{"compound": "low-density amorphous InGaZnO4 (5.24 g/cm³)", "system": "Ga atom (bonded to 4 O at 1.83 to 1.85 Å), defect-free, quenched sample 6", "method": "LAK on r2SCAN geometries", "remark": "such values missed their lab check; a learned potential made the glass", "quadrupole coupling C_Q of ⁷¹Ga [MHz]": -14.3}